Within HSE06 at r²SCAN's lattice, a F atom occupying an O lattice site neighboring a Si atom occupying an Y lattice site (F_O–Si_Y) in C-type Y2O3 (charge +2, C1 symmetry, local vibrational mode: the 2nd highest of 4) (remark: its lab check passed, but had no case like this) is found to have a harmonic wavenumber ν̃ of 789 cm-1.